Calculated properties

We ran EAM (force field) on NiAl (space group R-3m) ((0001) in-plane biaxial strain of -0.8%) and found that its lowest optical phonon at the zone centre (negative if imaginary) is 195.7 cm⁻¹. We ran non-SCC DFTB (tight binding) on wurtzite SiC ((0001) in-plane biaxial strain of +1.5%) and found that its lowest optical phonon at the zone centre (negative if imaginary) is 267.9 cm⁻¹. We ran PET-OMat-S (machine-learned potential) on SiC7 (space group P-43m) (+2.4% biaxial strain in the (001) plane) and found that its lowest optical phonon at the zone centre (negative if imaginary) is 526.9 cm⁻¹. When Ga<sub>2</sub>AlN<sub>2</sub>Sb (space group P3m1) is calculated with MACE-MPA-0 (machine-learned potential), the lowest optical phonon at the zone centre (negative if imaginary) is 14.49 cm⁻¹.